Compound	Symmetry	System	Method	Remark	Result
Al$_{4}$CuRu	P4/mmm	-	r2SCAN	-	N(E) within ~0.4 eV of E$_{F}$ 0.462 states/eV per atom
lithium hexachloroiridate(IV)	R$\bar{3}$	S$_{Cl}$ defect, doped with 4.17% sulfur	LDA	-	N(E) within ~0.4 eV of E$_{F}$ 0.623 states/eV per atom; spin polarization near the Fermi level -3.03 %; total magnetization of the cell 0.545 μB; largest local spin magnetic moment μ$_{spin}$ 0.191 μB
Cu$_{5}$Pd$_{2}$Rh	I4/mmm	-	vdW-DF3-opt1	-	N(E) within ~0.4 eV of E$_{F}$ 0.931 states/eV per atom
Cu2GeS3	Imm2	Na substituting for Cu, 10% Na	HSE06	-	N(E) within ~0.4 eV of E$_{F}$ 0.011 states/eV per atom
WV3SeTe7	R3m	neutral V vacancy (site 2 of 3), 36-atom cell	HSE06	doubtful: the cells may be in different spin or electronic states, so their differences needn't come from the stated change	N(E) within ~0.4 eV of E$_{F}$ 0.185 states/eV per atom; spin polarization near the Fermi level 4.35 %; total magnetization of the cell 8.04 μB; largest local spin magnetic moment μ$_{spin}$ 1.518 μB
Mg4CuGa	C2/c	neutral Ga-on-Mg antisite (12-fold site), 24-atom cell	GAM	-	N(E) within ~0.4 eV of E$_{F}$ 0.364 states/eV per atom
CoGePtSi	Pmc2$_{1}$	-	r2SCAN+SOC	-	N(E) within ~0.4 eV of E$_{F}$ 0.241 states/eV per atom
CSiV$_{2}$	P6$_{3}$/mmc	neutral Si-on-vanadium antisite, supercell of 32 atoms	PBEsol	-	N(E) within ~0.4 eV of E$_{F}$ 0.627 states/eV per atom
Cu$_{2}$Ga$_{2}$NiPdZr$_{2}$	P$\bar{4}$m2	neutral Zr vacancy, supercell of 32 atoms	HSE06	-	N(E) within ~0.4 eV of E$_{F}$ 0.343 states/eV per atom
Nb$_{4}$W$_{5}$	I4/mmm	-	r2SCAN-L	-	N(E) within ~0.4 eV of E$_{F}$ 0.657 states/eV per atom
CuSbYb	P6$_{3}$/mmc	-	HSE06	doubtful	N(E) within ~0.4 eV of E$_{F}$ 0.065 states/eV per atom
As$_{2}$Ni$_{5}$	C2/c	neutral Ni vacancy (11-fold site), supercell of 28 atoms	r2SCAN	-	N(E) within ~0.4 eV of E$_{F}$ 0.632 states/eV per atom
N$_{8}$Ti$_{3}$Zr$_{5}$	Cmm2	neutral Zr vacancy (site 4 of 4), supercell of 32 atoms	PBEsol	-	N(E) within ~0.4 eV of E$_{F}$ 0.343 states/eV per atom
Al$_{3}$CuGa$_{2}$Y$_{3}$	P31m	-	r2SCAN	-	N(E) within ~0.4 eV of E$_{F}$ 0.380 states/eV per atom
delta′-dititanium nitride	-	-	LDA	-	N(E) within ~0.4 eV of E$_{F}$ 0.486 states/eV per atom
LaRuCoB2	I-4m2	neutral B vacancy, 25-atom cell	HSE06	-	N(E) within ~0.4 eV of E$_{F}$ 0.329 states/eV per atom
AlNi$_{2}$Ti	P6$_{3}$/mmc	neutral Ni-on-Ti antisite, supercell of 32 atoms	r2SCAN	-	N(E) within ~0.4 eV of E$_{F}$ 0.636 states/eV per atom
BaGa$_{6}$Pd	P4/mmm	neutral Ga-on-Pd antisite, supercell of 32 atoms	LDA	-	N(E) within ~0.4 eV of E$_{F}$ 0.291 states/eV per atom
Au$_{2}$HfZr	P4mm	neutral O interstitial, supercell of 32 atoms	WC	-	N(E) within ~0.4 eV of E$_{F}$ 0.490 states/eV per atom
AlS$_{2}$Sc$_{4}$Se	P2/m	-	HISS	-	N(E) within ~0.4 eV of E$_{F}$ 0.296 states/eV per atom
Ti6CuGa2	P-62m	neutral Ga vacancy, 27-atom cell	TM	-	N(E) within ~0.4 eV of E$_{F}$ 1.393 states/eV per atom
Hf$_{3}$MoS$_{4}$Se$_{2}$Te$_{2}$	Cm	-	PBEsol	-	N(E) within ~0.4 eV of E$_{F}$ 0.486 states/eV per atom; enthalpy of mixing ΔH$_{mix}$ from the Imm2 end members Hf$_{2}$S$_{2}$TeSe and Mo$_{2}$S$_{2}$TeSe 93.25 meV per atom
alpha-tungsten carbide	-	substitutional Lu on the W site, sublattice concentration 1/18	r2SCAN	doubtful: the average over energy may be far from the value at the Fermi level itself, and can even change the other way	N(E) within ~0.4 eV of E$_{F}$ 0.301 states/eV per atom
La$_{3}$Sb$_{5}$Zr	P6$_{3}$/mcm	neutral Sb vacancy (8-fold site), supercell of 36 atoms	r2SCAN	-	N(E) within ~0.4 eV of E$_{F}$ 0.324 states/eV per atom